First-principles data

## Au2Pt (space group Immm)
HSE06 results
lowest optical phonon at the zone centre (negative if imaginary): 82.29 cm⁻¹

## Ba2AsCl (space group R-3m, No. 166), keeping the Ba2PCl lattice
PBEsol results
lowest optical phonon at the zone centre (negative if imaginary): 77.35 cm⁻¹

## bixbyite In2O3 (space group Ia-3), +1.2% biaxial strain in the (001) plane
PBEsol results
lowest optical phonon at the zone centre (negative if imaginary): 95.09 cm⁻¹

## Ca2Co3Au (space group R-3m, No. 166), under biaxial strain of -2% in the (10-10) plane
CHGNet 0.3.0 (machine-learned potential) results
lowest optical phonon at the zone centre (negative if imaginary): -99.37 cm⁻¹

## TiIr3 (space group Pm-3m, No. 221), keeping the TiNi3 lattice
BEEF-vdW results
lowest optical phonon at the zone centre (negative if imaginary): 193.1 cm⁻¹

## PdIn2 (space group Fm-3m)
PBEsol results
lowest optical phonon at the zone centre (negative if imaginary): 131.2 cm⁻¹

## MgTiIrGa (space group F-43m, No. 216)
PBEsol results
lowest optical phonon at the zone centre (negative if imaginary): 156.3 cm⁻¹
birefringence (extraordinary less ordinary index): 0.000

## Y3GaSe2 (space group Immm, No. 71), under biaxial strain of +2% in the (001) plane
PET-OMAD-S (machine-learned potential) results
lowest optical phonon at the zone centre (negative if imaginary): 87.78 cm⁻¹

## ordered Cd0.5Hg0.5Se0.25S0.5Te0.25 (space group Pm, No. 6), +2% uniaxial deformation along [010]
SevenNet-l3i5 (machine-learned potential) results
lowest optical phonon at the zone centre (negative if imaginary): 18.63 cm⁻¹

## copper germanium sulfide (space group Imm2, No. 44)
PET-OMat-S (machine-learned potential) results
lowest optical phonon at the zone centre (negative if imaginary): 68.57 cm⁻¹

## CaLiAs (space group I4/mmm)
PET-OMAD-S (machine-learned potential) results
lowest optical phonon at the zone centre (negative if imaginary): 81.68 cm⁻¹

## CuZn3Te4 (space group P-43m, No. 215), under biaxial strain of -2% in the (110) plane
r²SCAN results
lowest optical phonon at the zone centre (negative if imaginary): 56.50 cm⁻¹